Crystal; Symmetry; System; Method; Remark; Result
Ga2TeSe; P-6m2; +2.4% uniaxial strain along [11-20], other dimensions held; vdW-DF2; -; "E(ε) − E(0) 3.028 meV/atom; uniaxial normal stress (compression negative) 1.327 GPa"
Co3Ag2Cu3 intermetallic; P3m1; -; EAM (force field); -; "VRH shear modulus G 36.74 GPa; isotropic Young's modulus in the Voigt–Reuss–Hill (VRH) scheme 100.5 GPa; elastic tensor component C11 177.4 GPa; elastic tensor component C12 112.7 GPa; elastic tensor component C13 85.80 GPa; elastic tensor component C33 219.7 GPa"
CrCdInF6; P312; -; DFT-r2SCAN; -; "ρ 4.230 g/cm^3; average nearest-neighbor distance 2.045 Å; unit-cell edge length a 5.622 Å; mean bond length between the Cr site and its 6 nearest neighbours 1.919 Å"
Li2GaBSe4; I-4; -; DFT-PBEsol; without LO-TO splitting; top zone-centre optical mode 571 1/cm
rubidium cyanamide; C2/m; -; PET-MAD-S 1.6 (machine-learned potential); -; volume 20.6 Å³ per atom
Ca3YAu4Li4 intermetallic; Cm; -; r2SCAN+SOC; -; ΔE_f -0.58 eV per atom
3R-MoS2; R3m; +3% uniaxial strain along [11-20]; SevenNet-0+D3(BJ) (machine-learned potential); -; wavenumber of the lowest-lying optical phonon at the Brillouin zone centre (negative if imaginary) 229.4 1/cm
tantalum vanadium molybdenum oxide TaV2MoO6; R3; at 7.5 GPa; DFT-PBEsol; "doubtful: it relaxed to a cell whose proportions differ from the given one's by over 8%; without LO-TO splitting"; top zone-centre optical mode 692 1/cm
Rb2Ca2PAs; P4mm; -; PET-OMat-S (machine-learned potential); -; "VRH shear modulus G 11.05 GPa; isotropic Young's modulus in the Voigt–Reuss–Hill (VRH) scheme 28.29 GPa; elastic tensor component C11 44.22 GPa; elastic tensor component C12 6.33 GPa; elastic tensor component C13 14.44 GPa; elastic tensor component C33 34.04 GPa"
NaAgGe2H6; Pm; -; DFT-PBEsol; -; static relative permittivity 9.2
Ge13C; I-4m2; +1% biaxial strain in the (001) plane; HISS; -; volume 21.0 Å³ per atom
Y4Ti4Si3Ge; I4mm; -; PET-OMat-S (machine-learned potential); -; volume 20.7 Å³ per atom